Computed values

[PBE+D4] BiSb3Se2Te2S2 (Cm): enthalpy of mixing ΔH_mix from the Cm end members BiSb3Se2Te4 and BiSb3Se2S4 = 32.05 meV per atom